| Compound | System | Functional | Remark | Minimum interatomic distance between Ru of the adsorbed molecule and Co of the substrate surface [Å] | Minimum interatomic distance between C of the adsorbed molecule and Co of the substrate surface [Å] | Relative lengthening of the molecule's most elongated Ru-C bond upon adsorption [%] | Bader charge of the adsorbate [e] |
|---|---|---|---|---|---|---|---|
| bare cobalt(0001) | (benzene)(1,3-cyclohexadiene)ruthenium adsorbed, 0.84 nm² cell | r2SCAN+rVV10 | crowded by its periodic images; the adsorbed molecule has a nearly broken bond | 2.33 | 1.98 | 141 | -0.66 |